Computed values

When a surface Pt atom (bonded to H and 9 Pt; level with the adsorbate-free surface's top heavy atom; one of 3 alike) beside reacted SiHCl3 (split into Cl3Si (on Pt) and H (on Pt)) on bare Pt(111) (coverage 0.94 per nm²) is calculated with RPBE ΔSCF on r2SCAN+rVV10 geometries (remark: its lab check passed, but had no case like this; other products may be lower), the Pt 4f7/2 BE (vs. EF, one-point calibration to experiment) is 70.81 eV and the Pt 4f7/2 binding energy shift relative to the substrate peak is -0.25 eV.